DFT results

We ran HSE06-D3(BJ)//r²SCAN+rVV10 with a ωB97M-V cluster correction on the etch step (*N)2SiF2 + HF(g) → (*N)SiF3 + *NH (HF breaking the Si-N back bond; once the site has reacted with 1 HF) on β-Si3N4(10-10) with 4.5 NH2 and 4.5 NH per nm² (1.32 nm² cell) (remark: r2SCAN+rVV10 missed its lab check on barriers) and found that its activation barrier (from the adsorbed state) is 1.94 eV, its transition-state energy (relative to the separated reactants) is 1.12 eV and its reverse barrier is 2.15 eV. We ran TASK on an N vacancy with added H and F near the interface of Al2O3 on GaN(0001) (Al₂O₃/GaN interface 1, gallium-polar (0001) orientation of the GaN, 1.5 Å into the GaN) (remark: one site in one model; its depth differs with its charge; the same calculation in HSE06 missed its lab check) and found that its transition level above valence band of GaN (+3/+1) is 1.45 eV. When an O atom (of a hydroxyl; neighbours Ga at 1.89 Å (which has 4 O), Zn at 2.03 Å (4 O), Zn at 2.13 Å (5 O); H at 1.018 Å; 1.02 Å from the defect) at interstitial H (charge +1; as a hydroxyl; nearest metals Ga at 2.2 Å, Zn at 2.4 Å, Zn at 2.4 Å, Zn at 2.5 Å and In at 2.7 Å) in amorphous InGaZnO4 (cooled at 3 K/ps) (1 eV broadening, energy scale calibrated to ZnO's measured peak) is calculated with r²SCAN with a full core hole (remark: not checked against measurements; a learned potential made the glass), the peak cross-section of the O K-edge absorption (the only peak) is 1.56 Mb. We ran RPBE//rev-vdW-DF2 on HCO adsorbed on Ru(0001) precovered with 3.1 Me-amd per nm² (1.59 nm² cell, Me-amd: N,N'-dimethylacetamidinate) (remark: the same calculation in rev-vdW-DF2 missed its lab check on clean surfaces; an adsorbed state may be short-lived) and found that its formation energy (against CH4(g), H2O(g) and H2(g)) is 2.70 eV. We ran HSE06 on Mg on Hf's site next to N on O's site in HfO2 in Pca21 (charge +2, spin 1/2, on the O site with 3 Hf at a mean 2.10 Å, about C1 symmetry, nucleus: O with 1 N at 1.34 Å, 1 Mg at 2.09 Å and 2 Hf at 2.39 to 2.83 Å, 1.34 Å from the atom with the most spin) (remark: the electron may be partly the host's own) and found that its isotropic ¹⁷O hyperfine coupling a is -22.5 MHz, its axial ¹⁷O hyperfine coupling b (A∥ = a + 2b) is -36.6 MHz, its quadrupole coupling eQVzz/h of ¹⁷O is -12.4 MHz, its field-gradient asymmetry η is 0.39, its net spin on the atom (in its Voronoi cell) is 0.196 electrons and its net s spin on the atom (in its PAW sphere) is 0.004 electrons. We ran LAK on r²SCAN geometries on an O atom (neighbours Ga at 1.94 Å (which has 5 O), In at 2.14 Å (6 O), Zn at 2.14 Å (4 O), In at 2.17 Å (6 O); 4.0 Å from the defect) at an O vacancy holding one H (charge +1; as H on metal; the missing O was bonded to 2 Ga and 1 Zn; nearest metals Ga at 1.7 Å, Ga at 1.7 Å, Zn at 2.6 Å, Ga at 3.5 Å and Zn at 3.5 Å) in a-InGaZnO (In:Ga:Zn = 2:3:1) (remark: such values missed their lab check; a learned potential made the glass; includes a lasting rearrangement of the glass) and found that its quadrupole coupling C_Q of ¹⁷O is -1.86 MHz and its field-gradient asymmetry η is 0.54. We ran HSE06 on La on Zr's site next to Y on Zr's site in monoclinic ZrO2 in P21/c (in its lowest form at each charge) (remark: not checked against measurements) and found that its relaxation volume (charge 0) is 19.4 Å³, its slope of the formation energy with tensile biaxial strain in the (001) plane (charge 0) is -319 meV/% and its slope of the formation energy with tensile strain under uniaxial stress along [100] (charge 0) is -69 meV/%. When the reaction Pt(CH3)3(Cp)* → Pt(cyclo[CCHCHCHCH])(CH3)3* + H* on Si-terminated PtSi(011) (axes b < a < c) precovered with 3.8 N(CH3)2 per nm² (simulation cell of 1.58 nm² in the surface plane) is calculated with rev-vdW-DF2 (remark: this method missed its lab check on clean surfaces' barriers), the activation barrier from the adsorbed reactant is 1.03 eV and the energy of the transition state relative to the gas-phase reactant is 0.52 eV. When the band of the rock of CH3 bonded to O (2 modes per cell) at the reacting site after the step O-H* + Hf(MeCp)2Me(OMe) → O-Hf(MeCp)Me(OMe)* + MeCpH on α-cristobalite SiO₂(101) slab bearing 4.9 single silanols (≡Si-OH) per square nanometer of surface (lateral cell size 1.6 nm²) is calculated with r²SCAN+rVV10 (remark: such values missed their lab check in r2SCAN+rVV10; the product may have lower forms), the harmonic wavenumber (intensity-weighted mean) is 1182 cm-1 and the harmonic wavenumber with D in place of H is 914 cm-1. When Mn2 adsorbed on single-layer 1T-HfS₂ (unreacted with the surface) is calculated with r²SCAN+rVV10 (remark: this method missed its lab check), the energy of the heaped or upright form less the flat-lying form is 0.70 eV. When a gold adatom on copper (110) is calculated with r²SCAN+rVV10, the distance to the nearest Cu atom (at the easiest hop's saddle) is 2.43 Å, the height above the clean surface's outermost atom (at the easiest hop's saddle) is 1.32 Å, the Bader charge (at the easiest hop's saddle) is -0.39 e and the magnitude of its Hirshfeld spin moment (at the easiest hop's saddle) is 0.00 μB. When strontium at the aluminum position (SrAl) in w-AlN (charge +2, spin 3/2, about Cs symmetry, nucleus: N with 3 Al at 1.90 to 1.94 Å and 1 Sr at 2.30 Å, with the most spin, mean of 3 alike) is calculated with PBEsol on HSE06 geometries (remark: the ground state is unsure), the isotropic ¹⁴N hyperfine coupling a is 5.32 MHz, the axial ¹⁴N hyperfine coupling b (A∥ = a + 2b) is 8.83 MHz, the quadrupole coupling eQVzz/h of ¹⁴N is 3.42 MHz and the net spin on the atom (in its Voronoi cell) is 0.570 electrons.